Calculated properties

At the HSE level, In2AlP3 (Imm2) shows an electron complexity factor (HSE06) of 1.1, a HSE06 electron effective mass along the lightest direction of 0.18 mₑ, a largest principal electron effective mass (HSE06) of 0.28 mₑ, a smallest HSE06 direct gap between the first and second conduction bands near the band edge of 0.51 eV, an assured electron complexity factor (HSE06) of 0.9 and an assured conduction-band density of states effective mass at the HSE06 level of 0.14 mₑ.
According to HSE, Ga2GeO5 (Pnnm) has an electron complexity factor (HSE06) of 1, a HSE06 electron effective mass along the lightest direction of 0.31 mₑ, a largest principal electron effective mass (HSE06) of 0.34 mₑ, a smallest HSE06 direct gap between the first and second conduction bands near the band edge of 2.75 eV, an assured electron complexity factor (HSE06) of 1 and an assured conduction-band density of states effective mass at the HSE06 level of 0.32 mₑ.
According to HSE, ordered Mg0.5Zn0.5S (No. 33) has an electron complexity factor (HSE06) of 1, a HSE06 electron effective mass along the lightest direction of 0.23 mₑ, a largest principal electron effective mass (HSE06) of 0.25 mₑ, a smallest HSE06 direct gap between the first and second conduction bands near the band edge of 0.98 eV, an assured electron complexity factor (HSE06) of 1 and an assured conduction-band density of states effective mass at the HSE06 level of 0.24 mₑ.
According to HSE, Mg2ZnS3 (Cmc21) has an electron complexity factor (HSE06) of 1, a HSE06 electron effective mass along the lightest direction of 0.25 mₑ, a largest principal electron effective mass (HSE06) of 0.27 mₑ, a smallest HSE06 direct gap between the first and second conduction bands near the band edge of 1.05 eV, an assured electron complexity factor (HSE06) of 1 and an assured conduction-band density of states effective mass at the HSE06 level of 0.25 mₑ.